First-principles data

SrCu$_2$ [P6/mmm, no. 191] by a learned potential, harmonic, on a structure that the potential relaxed and DFT didn't => frequency of the softest zone-centre optic mode with a machine-learning interatomic potential (negative when imaginary) 115 1/cm, highest Γ-point phonon frequency without LO-TO splitting (machine-learning potential) 178 1/cm, lowest phonon frequency at cell-doubling wavevectors from a machine-learning potential (negative if imaginary) 50 1/cm, MLIP minimum phonon frequency ω$_{min}$ (negative if imaginary, otherwise 0) 0 1/cm, maximum phonon frequency (machine-learning potential) 186 1/cm, ⟨ω$_{ph}$⟩ (ML potential) 116 1/cm
YNiRh$_3$Pd [P-6m2, no. 187], element: Y by a learned potential, harmonic, on a structure that the potential relaxed and DFT didn't => frequency of the softest zone-centre optic mode with a machine-learning interatomic potential (negative when imaginary) 22 1/cm, highest Γ-point phonon frequency without LO-TO splitting (machine-learning potential) 307 1/cm, lowest phonon frequency at cell-doubling wavevectors from a machine-learning potential (negative if imaginary) -17 1/cm, MLIP minimum phonon frequency ω$_{min}$ (negative if imaginary, otherwise 0) -17 1/cm, maximum phonon frequency (machine-learning potential) 333 1/cm
NiSb2 [Pa-3] by a learned potential, harmonic, on a structure that the potential relaxed and DFT didn't => frequency of the softest zone-centre optic mode with a machine-learning interatomic potential (negative when imaginary) 71 1/cm, highest Γ-point phonon frequency without LO-TO splitting (machine-learning potential) 242 1/cm, lowest phonon frequency at cell-doubling wavevectors from a machine-learning potential (negative if imaginary) 52 1/cm, MLIP minimum phonon frequency ω$_{min}$ (negative if imaginary, otherwise 0) 0 1/cm, maximum phonon frequency (machine-learning potential) 242 1/cm, ⟨ω$_{ph}$⟩ (ML potential) 155 1/cm